First-principles data

Crystal	Case	Theory	Remark	Solution energy of Nd taking up hexagonal Nd2O3 and giving off monoclinic HfO2 [eV per Nd]
a free-standing (100) film of 6 cation layers cut from polar orthorhombic (Pca21) Hf0.5Zr0.5O2	polar axis c, Hf and Zr in alternate planes, 1×2 cell, bare, doped with 2 Nd for Hf and 1 O vacancy per 51 Å² cell, dopants in the middle layers	r2SCAN on r2SCAN+rVV10 geometries	not checked against measurements; the doped film is only metastable	0.729